First-principles data

Crystal	System	Theory	Remark	Isotropic N-14 hyperfine coupling of the atom with the most spin (charge state 0) [MHz]
an O vacancy with added N near the interface of amorphous Al2O3 on amorphous InGaZnO4	6.4 Å into the amorphous InGaZnO4 from interface 1	hybrid DFT (HSE06)	one site in one model; this method missed its lab check	22.5